Within HSE06, interstitial O near the monoclinic ZrO₂(001)/amorphous SiO₂ interface (3.6 Å into the monoclinic ZrO2 from interface 1, bonded to 1 O + 3 Zr at charge +2, bonded to 3 Zr at charge -2) (remark: one site in one model; includes a wider rearrangement of the stack; the defect moves or rebonds away from this site; its depth differs with its charge; this method missed its lab check) is found to have a trap energy above the monoclinic ZrO₂ valence band, 0/-2 transition of 1.76 eV, a (0/-2) trap depth below the conduction band of monoclinic ZrO₂ (E_C − E_T) of 3.45 eV, a (0/-2) charge transition level above the VBM of amorphous SiO₂ of 2.31 eV and a trap depth below the conduction band of amorphous SiO₂, 0/-2 transition of 5.16 eV.